DFT results

Compound  Space group  Case  Functional  Calculated band gap Eg [eV]
SiH  P-3m1  two-dimensional (2D) nanosheet, 2L  LDA  1.99